Calculated properties

Within r²SCAN on r²SCAN+rVV10 geometries, adsorbed atomic O on (101) surface of α-cristobalite SiO₂ with a single-silanol density of 4.9 nm⁻² (coverage = 0.61/nm2) (remark: at best metastable, as a reacted form is lower; a bond of the surface opens) is found to have a vacuum-level shift upon adsorption (vs. the adsorbate-free surface) of -0.06 eV.

Intact adsorbed HNMe2 on amorphous Al₂O₃ bearing 7.2 fluorine atoms per square nanometer (coverage = 0.90/nm2) was studied in r²SCAN on r²SCAN+rVV10 geometries (remark: one small patch, and a learned potential made the glass; the surface is metastable, as it has a lower form), where its vacuum-level shift upon adsorption (vs. the adsorbate-free surface) equals -1.10 eV.

Within r²SCAN on r²SCAN+rVV10 geometries, reacted SiCl4 (split into Cl3Si (on Hf and O) and Cl (on Hf)) on (-111)-oriented monoclinic HfO₂ after surface hydroxylation (2.3 × 10¹⁴ terminal and 2.3 × 10¹⁴ bridging OH groups/cm²) (coverage = 0.76/nm2) (remark: other products may be lower) is found to have a vacuum-level shift upon adsorption (vs. the adsorbate-free surface) of 0.68 eV.